DFT results

HSE predicts that rhombohedral KNbO3 in R3m (+0.8% biaxial strain in the (11-20) plane) has a calculated direct gap E$_{g}$,dir of 4.637 eV.
HSE gives In6P4SbAs in Cm (-3% biaxial strain in the (010) plane) a calculated direct gap E$_{g}$,dir of 0.755 eV, a ΔE vs. the undeformed cell of 19.61 meV atom⁻¹ and a ⟨σ$_{∥}$⟩ (tension positive) of -3.849 GPa.